First-principles data

Na3Li3CdBr8 in C2/m, -1.5% biaxial strain in the (100) plane by GGA-PBEsol -> energy relative to the unstrained cell 1.462 meV/atom, mean in-plane stress, positive in tension -0.646 GPa
Mo4S7Se in R3m, #160 by SevenNet-l3i5 (machine-learned potential) -> formation energy -0.6 eV/atom
Ba2ZrTiO6 in P4/mmm, #123, ε_[001] = -2%, uniaxial by PET-MAD-S 1.6+D3(BJ) (machine-learned potential) -> volume 13 Å³/atom
HfVO4 in Cmmm, #65 by PW91 -> magnetic moment 0.2 μB/atom
SnGeSeTe in Amm2, #38, biaxially strained by -2.25% in the (001) plane, cell otherwise fixed by SevenNet-l3i5 (machine-learned potential) -> energy relative to the unstrained cell 11.92 meV/atom, mean in-plane stress, positive in tension -3.155 GPa
GeSi3 in Fmm2, #42 by GGA-PBE -> volume 22 Å³/atom
Zn2SSe in P3m1 by WC -> calculated smallest direct gap 1.311 eV
Ti4NbN5 in R-3m, #166 by GGA-PBEsol -> formation energy -1.8 eV/atom
HfZrTaNb2N5 in Imm2, #44, [001], [100] shear strain component = +1.2% by r²SCAN -> density of states within about 0.2 eV of the Fermi level 0.363 states/eV per atom, energy relative to the unstrained cell 1.122 meV/atom, shear stress 2.565 GPa
CoAgAl in I4mm, #107, ε_[001] = +0.8%, uniaxial by RPBE -> mean Fermi velocity 4.337 10⁵ m/s
SrCaTa2O6 in I-42m by SevenNet-0 (machine-learned potential) -> lowest optical phonon at the zone centre (negative if imaginary) -81.97 cm⁻¹
BiTeCl in P6_3mc, #186, under biaxial strain of -1% in the (0001) plane by PBE+D3(BJ) -> strain normal to the (0001) plane 1.078 %